Calculated properties

According to r²SCAN on r²SCAN+rVV10 geometries, a surface O atom (bonded to N and 2 Hf; 0.2 Å below the adsorbate-free surface's top heavy atom) beside reacted XeF2 (split into Xe (with no bond to the surface) and 2 × F (on Hf)) on aminated m-HfO2(001) (3.8 μ-NH2 nm⁻², 3.8 μ-OH nm⁻²) (surface coverage 0.95 nm⁻²) (remark: the surface is metastable, as it has a lower form; other products may be lower) has a ground-state Bader charge of O of -0.83 e and an O Bader charge (core-hole state, incl. hole charge) of -0.47 e.